Crystal  Case  Theory  Remark  log10 D (cm²/s) at 100 °C, EF at the CBM, with trapping in charge state 0  log10 D (cm²/s) at 200 °C, EF at the CBM, with trapping in charge state 0  log10 D (cm²/s) at 300 °C, EF at the CBM, with trapping in charge state 0  log10 D (cm²/s) at 400 °C, EF at the CBM, with trapping in charge state 0
V_O in amorphous In-Ga-O (In:Ga = 1:5 at. ratio)  realization no. 6 of the 180-atom cell  r²SCAN + transition-state theory  a learned potential made the glass; not checked against measurements; corrected for the glass's own relaxation  -27.4  -21.8  -18.2  -15.7